DFT results

Task: estimate the hybrid DFT (HSE06) result for Pd5Au (space group P4/mmm) (remark: doubtful: it relaxed to a cell whose proportions differ from the given one's by over 8%; without LO-TO splitting).
Answer: highest-frequency Γ mode without LO–TO splitting 224 cm⁻¹

Q: What does DFT (r2SCAN) give for LiVF6 (space group C2/m) (under uniaxial strain of -2.4% in the [001] direction)?
A: The lowest zone-centre optic mode frequency (negative when imaginary) is -41.20 cm⁻¹, the average electronic part of the relative permittivity is 2.463 and the directionally averaged long-wavelength refractive index is 1.569.

Q: What does PET-OMat-S (machine-learned potential) give for PbCdSnS3 (space group P3m1)?
A: The lowest zone-centre optic mode frequency (negative when imaginary) is 43.88 cm⁻¹.

Q: What does MGGAC give for RbK4CuO2Te (space group P4/mmm) (remark: doubtful)?
A: The directionally averaged hole effective mass (harmonic mean) is 3.618 mₑ.

Task: estimate the DFT (r2SCAN) result for silver aluminium selenide (AgAlSe2) (space group P3m1) (biaxially strained by -1.5% in the (0001) plane, cell otherwise fixed).
Answer: average nearest-neighbour interatomic distance 2.526 Å, minimum first-shell coordination distance d_min of Ag 2.520 Å and maximum first-shell bond length around silver 2.773 Å

Task: estimate the HSE06+D3(BJ) result for Al2Te5 (space group Cmc2_1).
Answer: computed direct gap Eg,dir 1.547 eV

Task: estimate the r2SCAN0 result for Li2InAlSe2S2 (space group C2).
Answer: volume 22.4 Å^3/atom

Q: What does DFT (r2SCAN) give for SrRhGeSi2 (space group I4mm)?
A: The a is 4.273 Å, the lattice parameter c is 10.26 Å, the density is 5.662 g/cm3 and the average nearest-neighbour interatomic distance is 2.561 Å.

Task: estimate the DFT (PBEsol) result for SnSi2Ge2O9 (space group C2).
Answer: bulk modulus 107 GPa

Q: What does DFT (PBEsol) give for ordered In0.25Al0.75Sb (space group I-42m) ((100) plane strained biaxially by +1%)?
A: The total energy per atom referenced to zero strain is 1.383 meV per atom and the average of the two in-plane principal stresses (tension taken as positive) is 0.721 GPa.

Task: estimate the DFT (r2SCAN) result for InAl3As3N (space group Pm).
Answer: formation enthalpy -0.49 eV per atom

Task: estimate the DFT (LDA) result for BaHfV2O8 (space group P-3m1).
Answer: lowest zone-centre optic mode frequency (negative when imaginary) -31.42 cm⁻¹